compound	symmetry	case	method	remark	result
4H-silicon carbide	P6_3mc	defect pair of a fluorine atom occupying a carbon lattice site and an aluminum atom occupying a silicon lattice site, 4H polytype, charge +1, spin 1/2, on the hexagonal site of Si and the quasi-cubic site of C, about Cs symmetry, nucleus: C with 4 Si at 1.83 to 1.90 Å, 1.83 Å from the atom with the most spin, mean of 2 alike	PBEsol on HSE06 geometries	this charge is never the stable one	¹³C isotropic hyperfine parameter a_iso 4.55 MHz; b(¹³C) (where A∥ = a + 2b) 2.52 MHz; N↑ − N↓ in the atom's Voronoi cell 0.029 electrons
gaseous Ni(SiClF2)(tmeda)Cl	-	tmeda: tetramethylethylenediamine	ωB97M-V//ωB97X-D3(BJ)	-	spin multiplicity of the ground state 1
InAlP2 (P-4m2) with Si on 6.25% of the P sites (1.4×10²¹ cm⁻³)	-	ordered alloy, periodic array of neutral dopants, at the undoped r2SCAN lattice, no spin-orbit coupling	TASK on r²SCAN geometries	not checked against measurements	rigid-band Fermi energy measured downward from the valence band edge of the dopant-free host at matched hole density 0.307 eV; rigid-band density of states at the Fermi level of the undoped host at the same hole concentration 9e+21 per eV per cm³
oxygen-vacancy–fluorine complex near the interface of an amorphous ZrO2 film on amorphous SiO2	-	1.2 Å into the amorphous ZrO2 from interface 1	HISS	one site in one model; shallow levels aren't counted; includes a wider rearrangement of the stack; its depth differs with its charge	thermodynamically stable charge state for all Fermi levels in the gap of amorphous ZrO2 1 e
(101)-oriented α-cristobalite SiO2 with a single-silanol surface concentration of 4.9 × 10¹⁴ cm⁻²	-	C atom (in C2H3Cl2HfO2; bonded to 2 O and C) of the adsorbed product of the step O-HfCl3* + AcOH → O-HfCl2(OAc)* + HCl (earlier: HfCl4 binds at O-H and loses Cl as HCl), coverage 0.61 per nm²	r²SCAN on r²SCAN+rVV10 geometries	the product may have lower forms	ground-state Bader charge of C 1.57 e
zero-bias junction of w-Zn0.67Mg0.33O(0001) with N-terminated VN(111) on both sides	-	8 cation planes thick, ordered alloy with zigzag chains of the rarer cation, rock-salt VN strained to fit the film, abrupt single-domain model	r²SCAN+rVV10	not checked against measurements; an electrode reconstructed	polarisation perpendicular to the film for its central atomic structure at E = 0, relative to the h-BN-like layered phase 83.9 μC/cm2; mid-film electric displacement 84.9 μC/cm2; through-thickness strain in the middle of the film relative to bulk strained to the same in-plane lattice 0.1 %
the first transition state in the aqueous cleavage of the Si-O bond of SiF3-OTi(OH)3 (a cluster model of a silicate of Ti) by acid hydrolysis with H3O⁺	-	3 further explicit waters, etchant at 1 mol/L, associative path; at this point: Si-O forms	B3LYP-D4/C-PCM	-	d(Si–O) for the bond to the leaving group 1.599 Å; magnitude of the imaginary vibrational frequency 164 1/cm; r(Si–O, forming) 2.278 Å; angle of the bond being formed to the leaving-group bond 82 °
amorphous Ga2O3	-	Ga atom (neighbours O at 1.84, 1.86, 1.87 and 1.87 Å; nearest metal Ga at 2.89 Å; 6.69 Å from the defect) at an O vacancy holding one H (charge 0; as H on metal; the missing O was bonded to 3 Ga; nearest metals Ga at 2.0 Å, Ga at 2.1 Å, Ga at 2.1 Å, Ga at 3.0 Å and Ga at 3.2 Å)	DFT-r2SCAN	not checked against measurements; a learned potential made the glass; this method's Ga and In couplings were 30 to 70% too small in two measured radicals; the isotropic part lacks core polarization; this form is never the stable one in HSE06	a_iso for ⁶⁹Ga 70.0 MHz; principal value of A(⁶⁹Ga) with the smallest magnitude 67.7 MHz; intermediate-magnitude principal value of the ⁶⁹Ga hyperfine tensor 67.9 MHz; principal ⁶⁹Ga HFCC (largest in magnitude) 74.5 MHz
amorphous indium-gallium oxide (2:1 In:Ga)	-	O atom (bonded to 2 In and 1 Ga; 3.64 Å from the defect) at interstitial H (charge -1; as H on metal; nearest metals Ga at 1.7 Å, In at 2.2 Å, In at 2.8 Å, Ga at 2.9 Å and Ga at 3.1 Å)	LAK on r²SCAN geometries	such values missed their lab check; a learned potential made the glass; the structure isn't a minimum in HSE06; usually not the lowest form at this charge	¹⁷O quadrupole coupling constant (C_Q) 3.86 MHz
CH3CH2I adsorbed on Ir(111) precovered with 1.9 (MeCp) per nm²	-	1.61 nm² cell	rev-vdW-DF2	this method missed its lab check on clean surfaces	adsorption energy E_ads (negative = bound) -0.96 eV
clean AlN(10-10)	-	ordered monolayer of the sulfonic acid C6H6O3S (R-SO3H → RSO3* + H*, R = phenyl, H* on a surface anion), 2.59 molecules per nm², 2 per cell	optB88-vdW on rev-vdW-DF2 geometries	not checked against measurements	average reaction energy per adsorbate (uncoated surface and gas as reference, negative = favourable) -5.39 eV
antipolar o-ZrO2 (Pbca) with 12.5% Gd cation substitution compensated by 3.12% vacancies on the O sublattice	-	clamped to the polar phase's (111) plane at 0% biaxial strain, in its own lowest orientation, one quasi-random Zr28Gd4O62 cell	DFT (LDA)	not checked against measurements	min(apc, bpc, cpc) 5.055 Å; intermediate pseudocubic lattice parameter 5.115 Å; long-axis lattice parameter of the pseudocubic cell 5.195 Å
amorphous gallium-zinc oxide (1:1 Ga:Zn)	-	H atom (of a hydroxyl; nearest O at 0.974 and 2.05 Å; its O has Zn at 1.96 Å (which has 4 O), Ga at 2.11 Å (5 O), Zn at 2.27 Å (5 O)) at interstitial H (charge -1; as a hydroxyl; nearest metals Zn at 2.4 Å, Zn at 2.5 Å, Ga at 2.6 Å, Ga at 2.8 Å and Zn at 3.0 Å)	DFT-r2SCAN	such values missed their lab check, which had only other elements; a learned potential made the glass; metals trap two of the electrons; includes a lasting rearrangement of the glass	²H QCC (C_Q) 0.269 MHz; EFG asymmetry parameter η 0.02
the first transition state in the aqueous cleavage of the Si-O bond of Si(OSiH3)3-OH (a cluster model of SiO2) by water (helped by H2SO4)	-	3 further explicit waters, etchant at 1 mol/L, its parts already together, associative path; at this point: Si-O forms and H transfer	B3LYP-D4/C-PCM	-	d(Si–O) for the bond to the leaving group 1.744 Å; magnitude of the imaginary vibrational frequency 139 1/cm; r(Si–O, forming) 2.318 Å; angle of the bond being formed to the leaving-group bond 177 °
clean Si0.5Ge0.5(100)-p(2×2) with asymmetric dimers after uptake of 9.8 H/nm²	-	reaction H(g) → H(surface), 1.23 nm² cell	HSE06//r²SCAN+rVV10	r2SCAN+rVV10 missed its lab check on metals; a rebuilt layer, which a real surface needn't reach; one random arrangement of the alloy	average ΔE of reaction over the coverage range from zero to the present coverage -2.84 eV
rock salt Zn0.67Mg0.33O with Se on 4.17% of the anion sites	-	stress-free, one quasi-random Zn32Mg16O46Se2 cell	DFT-r2SCAN	the same calculation in r2SCAN+rVV10 missed its lab check	energy relative to the wurtzite phase 131.3 meV per formula unit
amorphous multicomponent oxide with In, Ga and Zn cations in a mole ratio of 1:4:1	-	O atom (bonded to 3 Ga and 1 Zn; 3.07 Å from the defect) at an O vacancy holding one H (charge -1; as H on metal; the missing O was bonded to 2 Ga; nearest metals Ga at 1.9 Å, Ga at 2.3 Å, Zn at 2.6 Å, Ga at 2.9 Å and Zn at 3.0 Å)	HSE06 on r²SCAN geometries	such values missed their lab check; a learned potential made the glass; metals trap two of the electrons, and in HSE06 such forms are almost never as stable as charge +1	¹⁷O quadrupole coupling constant (C_Q) -1.43 MHz
bare Ru(0001)	-	ordered monolayer of the carboxylic acid C12H25NO2 (R-COOH → RCOO* + ½ H2, R = 11-aminoundecyl), 5.29 molecules per nm², 1 per cell	optB88-vdW on rev-vdW-DF2 geometries	this kind of calculation missed its lab check; such changes were mostly too negative; noisy by about 0.05 eV	overlayer-induced change in work function ΔW -2.18 eV
elementary step CH3C(CH2)(CH3)N* → CH3C(CH2)CH3* + N* on B-covered Mo(110) with 23.2 preadsorbed B atoms per nm²	-	1.12 nm² cell	harmonic transition-state theory on r²SCAN+rVV10//rev-vdW-DF2	the same calculation in rev-vdW-DF2 missed its lab check on clean surfaces' barriers	log10 of the forward rate constant in s⁻¹ at 200 °C 1.6; log10 of the forward rate constant in s⁻¹ at 300 °C 3.7; log10 of the forward rate constant in s⁻¹ at 400 °C 5.2; 300 °C reverse rate constant per site at unit coverages, log10(k/s⁻¹) 0.6
clean Cu(111) surface	-	Si atom (in a molecule with no bond to the surface; bonded to C and 3 Cl) of intact adsorbed Si(nPr)Cl3, coverage 1.14 per nm²	RPBE ΔSCF on r²SCAN+rVV10 geometries	its lab check passed, but had no case like this; at best metastable, as a reacted form is lower; a charge-transfer final state, so the main line may lie higher	Si 2p3/2 binding energy (referenced to the Fermi level, calibrated to one measured line) 102.77 eV
Hf substituted at the Ru position in non-crystalline Ru37Ta37N26	-	mean over sites	PBEsol on r²SCAN geometries	not checked against measurements; a learned potential made the glass; only 2 sites gave a value	energy of substitution with Hf and Ru chemical potentials taken from the bulk elements -0.44 eV
Re impurity at the Σ9 (114)[1-10] symmetric tilt grain boundary in body-centered cubic W	-	substituting for W 2.1 Å from the boundary plane, one solute atom per 0.85 nm²	DFT-r2SCAN	this method missed its lab check	segregation energy relative to a substitutional site in bulk W (negative = favorable segregation) -0.28 eV
a-Al2O3 on monolayer WSe2	-	O atom (bonded to 2 H at 1.00 to 1.01 Å and 1 Al at 1.99 Å; 2.3 Å from the defect's centre; 1.0 Å into the amorphous Al2O3 from the interface) at an O dangling bond (backed by one Al) (charge -1; 1.4 Å into the amorphous Al2O3 from the interface) in a stack	r²SCAN ΔSCF on HSE06+D3(BJ) geometries	atoms' shifts narrowly missed their lab check; one small model of the interface; includes a wider rearrangement of the stack; a bond of the stack has broken	O 1s BE shift (reference: mean peak position inside the amorphous Al2O3, defect absent) 0.51 eV
WN	Pm-3m	interstitial Cr	PBEsol on r²SCAN geometries	not checked against measurements	heat of solution of Cr from bulk chromium -0.54 eV
hafnium carbide	Fm-3m	vacancy-mediated iron diffusion, on C's site, paired with a vacancy of C	DFT-r2SCAN	-	q_Bader(Fe) at the transition state -0.64 e; transition-state iron magnetic moment 2.03 Bohr magnetons; relaxation volume at the saddle point 17.3 Å^3; closest Fe-C contact in the saddle-point configuration 1.87 Å; closest Fe-Hf contact in the saddle-point configuration 2.43 Å
AlCl3 adsorbed on Al-terminated θ-CuAl2(001) precovered with 1.1 iPr-amd per nm²	-	1.83 nm² cell, iPr-amd: N,N'-diisopropylacetamidinate	optB88-vdW//rev-vdW-DF2	the same calculation in rev-vdW-DF2 missed its lab check on clean surfaces	adsorption energy E_ads (negative = bound) -2.16 eV
Si2N2O	Cmc21	Bi on Si's site, charge -2, spin 1/2, about C1 symmetry, nucleus: Bi with 1 O at 2.08 Å and 1 N at 2.24 Å, part of the defect and with the most spin	DFT-HSE06	this charge is never the stable one; the isotropic part lacks core polarization	Fermi contact hyperfine coupling of ²⁰⁹Bi -1491 MHz; b for ²⁰⁹Bi (A∥ = a + 2b) 792 MHz
Gd-doped wurtzite GaN with Gd on 33.3% of cation sites	-	(0001) film at +1% biaxial strain, one quasi-random Ga32Gd16N48 cell, lowest unconstrained path found for polarization reversal in 48 formula units	r²SCAN+rVV10	not checked against measurements	ferroelectric switching barrier 50.5 meV per formula unit
sublimation 1/3 Al3(C5Me5)3H6(s) → AlC10H17(g)	-	molecular crystal, space group Pna21, 4 formula units per primitive cell	rev-vdW-DF2	this method missed its lab check on differences between like compounds; this functional's sublimation energies depend on the pseudopotentials	magnitude of the static lattice energy (vibrations neglected) 123.1 kJ/mol; sublimation enthalpy at 298 K, estimated as the static lattice energy magnitude minus 2RT 118.2 kJ/mol
IrO2	P42/mnm	N trapped at a vacancy of Ir, N next to 1 O, host O displaced off the lattice sites, including the vacancy's formation, N taken from NH3 with release of H2, removed Ir referred to the pure element	DFT-r2SCAN	not checked against measurements	dissolution energy neglecting zero-point vibrations 6.16 eV; ZPE-corrected solution energy 5.79 eV
SiHI2 adsorbed on Si-terminated tetragonal WSi2(112) precovered with 6.4 CH per nm²	-	1.24 nm² cell	optB88-vdW//rev-vdW-DF2	the same calculation in rev-vdW-DF2 missed its lab check on clean surfaces; the surface itself rearranges; the layer rearranges into a higher form than its reference, and a lower one may exist; an adsorbed state may be short-lived	weakening of adsorption relative to the clean surface (positive if weaker) 0.19 eV
monoclinic HfO2	P21/c	Al on Hf's site next to Lu on Hf's site, charge -2, atom: Al with 6 O at 1.86 to 2.11 Å, part of the defect	HSE06 ΔSCF on r²SCAN geometries	such values missed their lab check, which had only other elements	ΔEB(Al 2p) relative to Al_Hf (q = -1) -0.38 eV